{"compound": "HfZrTi2N4", "space_group": "#166", "system": "tungsten-on-hafnium substitution (WHf), substitution level 1/4", "method": "r²SCAN", "average DOS within approximately ±0.4 eV of the Fermi level [states/eV per atom]": 0.380}